DFT (PBEsol) gives SrInAlTe4 (P4/nbm) a bulk modulus of 25 GPa.
DFT (PBEsol) predicts that Sc2GaAlN4 (P3m1) has a bulk modulus of 164 GPa.
SevenNet-l3i5 (machine-learned potential) gives SrMg2Cu (R3m) a bulk modulus of 29 GPa.
MACE-MPA-0 (machine-learned potential) gives HfTiMoPt (I4/mmm) a bulk modulus of 167 GPa.